We ran DFT (LDA) on SiGe (R-3m) and found that its V/N is 21.0 Å3/atom. We ran rigid-ion Morse (force field) on hexagonal ZnMg₂O₃ (P-6m2, #187) ((0001) plane strained biaxially by -0.5%) and found that its V/N is 11.0 Å3/atom. We ran DFT-PBE on hexagonal In₃Co₄Au (P-6m2, #187) (at 2.5 gigapascals) and found that its near-Fermi-level density of states (DOS, window half-width ≈ 0.2 eV) is 1.019 states/eV per atom, its spin polarization P close to the Fermi level is -64.13 % and its highest spin moment of any atom is 1.857 μ_B. When trigonal Hf₄S₇Se (P3m1, #156) is calculated with SevenNet-l3i5+D3(BJ) (machine-learned potential), the minimum optical phonon frequency ω_min at the Γ point (imaginary modes negative) is 17.07 cm^-1.